compound  symmetry  system  functional  remark  result
orthorhombic Pb2ScTaO6  Amm2, No. 38  -  r²SCAN  -  heat of formation -2.58 eV per atom
monoclinic TiGe2O6  C2, No. 5  +2.25% (001) biaxial strain, out-of-plane dimension fixed  GGA-PBEsol  -  mean distance to the closest neighbouring atom 1.754 Å; shortest Ti–neighbor distance in the first coordination shell 1.804 Å; longest Ti bond length in the first coordination shell 1.808 Å
orthorhombic Cu4Mn4PAs3  Amm2, No. 38  +1% (001) biaxial strain  MACE-MPA-0 (machine-learned potential)  not the ground state  strain energy 0.636 meV atom⁻¹; ⟨σ∥⟩ (tension positive) 0.711 GPa
rhombohedral GeSi7  R3m, No. 160  +1.6% (0001) biaxial strain, out-of-plane dimension fixed  GGA-PBEsol  -  mean distance to the closest neighbouring atom 2.371 Å; shortest Si–neighbor distance in the first coordination shell 2.358 Å; longest Si bond length in the first coordination shell 2.414 Å